First-principles data

crystal  symmetry  case  functional  remark  result
β-silicon nitride  P63/m, #176  P(Si)–V(N) center, charge +1, spin 1/2, on the N site with 3 Si at a mean 1.74 Å, about C1 symmetry, nucleus: N with 1 P at 1.68 Å and 2 Si at 1.75 to 1.77 Å, 1.68 Å from the atom with the most spin  PBEsol on HSE06 geometries  this charge is never the stable one  isotropic ¹⁴N hyperfine coupling a 14.4 MHz; axial ¹⁴N hyperfine coupling b (A∥ = a + 2b) 2.25 MHz; quadrupole coupling eQVzz/h of ¹⁴N -2.83 MHz; net spin on the atom (in its Voronoi cell) 0.044 electrons
disilicon dinitride oxide  Cmc21, #36  B(Si)–H(i) center, charge -1, spin 1/2, about C1 symmetry, nucleus: N with 3 Si at 1.72 Å, 2.63 Å from the atom with the most spin  DD-PBE0 on HSE06 geometries  this charge is never the stable one  isotropic ¹⁴N hyperfine coupling a 4.67 MHz; axial ¹⁴N hyperfine coupling b (A∥ = a + 2b) 1.57 MHz; quadrupole coupling eQVzz/h of ¹⁴N -2.29 MHz; net spin on the atom (in its Voronoi cell) 0.025 electrons
alpha-gallium(III) nitride  -  B(Ga)–B(Ga) center, charge +1, spin 1/2, about C1 symmetry, nucleus: N with 1 B at 1.60 Å and 2 Ga at 2.00 to 2.01 Å, with the most spin  r2SCAN on HSE06 geometries  in a test radical the isotropic part was over 25% off the all-electron value  isotropic ¹⁴N hyperfine coupling a 58.5 MHz; axial ¹⁴N hyperfine coupling b (A∥ = a + 2b) 37.9 MHz
wurtzite aluminum nitride  P63mc, #186  As(N), charge +3, spin 1/2, about C1 symmetry, nucleus: N with 4 Al at 1.83 to 1.92 Å, 3.19 Å from the atom with the most spin, mean of 2 alike  PBEsol on HSE06 geometries  -  isotropic ¹⁴N hyperfine coupling a 6.77 MHz; axial ¹⁴N hyperfine coupling b (A∥ = a + 2b) 4.18 MHz; quadrupole coupling eQVzz/h of ¹⁴N 0.35 MHz; net spin on the atom (in its Voronoi cell) 0.082 electrons